First-principles data

[rev-vdW-DF2] L12 TiCo3 (Pm-3m), Hf at the Ti position, 1/8 substitution: density of states within about 0.4 eV of the Fermi energy = 1.285 states/eV per atom, spin polarisation of the electronic states near the Fermi level = -46.73 %, M_tot per cell = 19.99 μ_B, largest local magnetic moment (spin contribution) = 1.017 μ_B
[LAK] AuCu4In (F-43m): density of states within about 0.4 eV of the Fermi energy = 0.323 states/eV per atom
[DFT-r2SCAN] triclinic La6AsP2Te3 (P-1), S at the P position, 1/8 substitution: density of states within about 0.4 eV of the Fermi energy = 0.422 states/eV per atom
[DFT-HSE06] orthorhombic Rh5Sn3 (Cmmm), Ru at the Rh position (next to 6 Rh and 6 Sn), 1/20 substitution: density of states within about 0.4 eV of the Fermi energy = 0.359 states/eV per atom